## non-crystalline SiO2 carrying 4.1 OH per nm² of surface, C atom (in C12H31MoN4; bonded to 3 H and N; one of 4 alike) of reacted Mo(NtBu)2(NMe2)2 (turned into C12H31MoN4 (with H from the slab, on O)), coverage 0.34 per nm²
r²SCAN ΔSCF on r²SCAN+rVV10 geometries results
remark: its lab check passed, but had no case like this; one small patch, and a learned potential made the glass; the surface is metastable, as it has a lower form; other products may be lower
C 1s XPS binding energy referred to the vacuum level of the surface before adsorption and calibrated to a single measured peak: 290.72 eV